Formula  System  Theory  Remark  Result
bare Rh(111)  ordered monolayer of the phosphonic acid C11H26NO3P (R-PO(OH)2 → RPO3H* + ½ H2, R = 11-aminoundecyl), 4.02 molecules per nm², 1 per cell  r2SCAN+rVV10 on rev-vdW-DF2 geometries  not checked against measurements  ΔE_rxn per molecule (vs uncoated surface + gas, negative if favourable) -2.78 eV; work function of the bare surface 5.25 eV
bare Ta(110)  ordered monolayer of the carboxylic acid C12H25NO2 (R-COOH → RCOO* + ½ H2, R = 11-aminoundecyl), 3.72 molecules per nm², 2 per cell  BEEF-vdW on rev-vdW-DF2 geometries  not checked against measurements; a carboxylate has bent over, and binds through its carbon too  ΔE_rxn per molecule (vs uncoated surface + gas, negative if favourable) -3.71 eV
bare NiAl(110)  ordered monolayer of the phosphonic acid C18H39O3P (R-PO(OH)2 → RPO3* + H2, R = octadecyl), 3.46 molecules per nm², 2 per cell  BEEF-vdW on rev-vdW-DF2 geometries  not checked against measurements; the molecules pull a cation off the surface, and may etch it  ΔE_rxn per molecule (vs uncoated surface + gas, negative if favourable) -3.60 eV
bare rutile SnO2(110)  ordered monolayer of the phosphonic acid C12H24F3O3P (R-PO(OH)2 → RPO3H* + H*, R = 12,12,12-trifluorododecyl, H* on a surface anion), 4.66 × 10¹⁴ molecules/cm², 2 per cell  rev-vdW-DF2  not checked against measurements; sensitive to the slab's thickness; not every molecule is bonded to the surface  ΔE_rxn per molecule (vs uncoated surface + gas, negative if favourable) -3.44 eV; area-normalised energy of reaction between the uncoated substrate and the vapour (negative when exothermic) -16.0 eV/nm²
clean iridium (111) surface  ordered monolayer of the amine C10H6F17N (R-NH2 → RNH2*, R = 1H,1H,2H,2H-perfluorodecyl), 2.24 × 10¹⁴ molecules/cm², 1 per cell  optB88-vdW on rev-vdW-DF2 geometries  not checked against measurements; a thicker slab probably binds a little more strongly  ΔE_rxn per molecule (vs uncoated surface + gas, negative if favourable) -2.43 eV
clean silver (111) surface  ordered monolayer of the phosphonic acid C11H26NO3P (R-PO(OH)2 → RPO3H* + ½ H2, R = 11-aminoundecyl), 3.97 × 10¹⁴ molecules/cm², 2 per cell  BEEF-vdW on rev-vdW-DF2 geometries  not checked against measurements  ΔE_rxn per molecule (vs uncoated surface + gas, negative if favourable) -1.51 eV; work function of the bare surface 4.67 eV
clean platinum (111) surface  ordered monolayer of the amine C10H6F17N (R-NH2 → RNH2*, R = 1H,1H,2H,2H-perfluorodecyl), 3.75 × 10¹⁴ molecules/cm², 1 per cell  optB88-vdW on rev-vdW-DF2 geometries  not checked against measurements  ΔE_rxn per molecule (vs uncoated surface + gas, negative if favourable) -2.24 eV
bare rutile TiO2(110)  ordered monolayer of the thiol C12H10S (R-SH → RS* + H*, R = biphenyl-4-yl, H* on a surface anion), 3.49 molecules per nm², 2 per cell  BEEF-vdW on rev-vdW-DF2 geometries  not checked against measurements; sensitive to the slab's thickness  ΔE_rxn per molecule (vs uncoated surface + gas, negative if favourable) -0.70 eV
wurtzite ZnO, clean (10-10) surface  ordered monolayer of the carboxylic acid C5H10O2 (R-COOH → RCOO* + H*, R = butyl, H* on a surface anion), 3.98 × 10¹⁴ molecules/cm², 2 per cell  rev-vdW-DF2  not checked against measurements  ΔE_rxn per molecule (vs uncoated surface + gas, negative if favourable) -2.34 eV; area-normalised energy of reaction between the uncoated substrate and the vapour (negative when exothermic) -9.3 eV/nm²
bare Ni(111)  ordered monolayer of the phosphonic acid C11H25O3P (R-PO(OH)2 → RPO3H* + ½ H2, R = undecyl), 4.81 molecules per nm², 1 per cell  r2SCAN+rVV10 on rev-vdW-DF2 geometries  not checked against measurements  ΔE_rxn per molecule (vs uncoated surface + gas, negative if favourable) -2.72 eV; work function of the bare surface 5.02 eV
bare Au(111)  ordered monolayer of the sulfonic acid C8H18O3S (R-SO3H → RSO3* + ½ H2, R = octyl), 3.92 molecules per nm², 2 per cell  BEEF-vdW on rev-vdW-DF2 geometries  not checked against measurements; without the herringbone reconstruction  ΔE_rxn per molecule (vs uncoated surface + gas, negative if favourable) -0.27 eV; work function of the bare surface 5.39 eV
bare monoclinic HfO2(001)  ordered monolayer of the alcohol C10H5F17O (R-OH → RO* + H*, R = 1H,1H,2H,2H-perfluorodecyl, H* on a surface anion), 3.79 molecules per nm², 1 per cell  BEEF-vdW on rev-vdW-DF2 geometries  not checked against measurements; the surface may rebuild to a lower form  ΔE_rxn per molecule (vs uncoated surface + gas, negative if favourable) -2.32 eV
clean RuAl(110) surface  ordered monolayer of the phosphonic acid C12H11O3P (R-PO(OH)2 → RPO3H* + ½ H2, R = biphenyl-4-yl), 3.99 × 10¹⁴ molecules/cm², 2 per cell  optB88-vdW on rev-vdW-DF2 geometries  not checked against measurements; r2SCAN+rVV10's magnetism here may be an artefact  ΔE_rxn per molecule (vs uncoated surface + gas, negative if favourable) -2.88 eV
clean ruthenium (10-10) surface  ordered monolayer of the carboxylic acid C13H26O2 (R-COOH → RCOO* + ½ H2, R = dodecyl), 4.36 × 10¹⁴ molecules/cm², 1 per cell  BEEF-vdW on rev-vdW-DF2 geometries  not checked against measurements  ΔE_rxn per molecule (vs uncoated surface + gas, negative if favourable) -2.36 eV; work function of the bare surface 4.96 eV
clean copper (110) surface  ordered monolayer of the carboxylic acid C13H26O2 (R-COOH → RCOO* + ½ H2, R = dodecyl), 4.46 × 10¹⁴ molecules/cm², 2 per cell  r2SCAN+rVV10 on rev-vdW-DF2 geometries  not checked against measurements; a thicker slab binds a little more weakly  ΔE_rxn per molecule (vs uncoated surface + gas, negative if favourable) -2.39 eV
clean GaN(10-10) surface  ordered monolayer of the alcohol C4H10O (R-OH → RO* + H*, R = butyl, H* on a surface anion), 3.04 × 10¹⁴ molecules/cm², 1 per cell  rev-vdW-DF2  not checked against measurements  ΔE_rxn per molecule (vs uncoated surface + gas, negative if favourable) -2.82 eV; area-normalised energy of reaction between the uncoated substrate and the vapour (negative when exothermic) -8.6 eV/nm²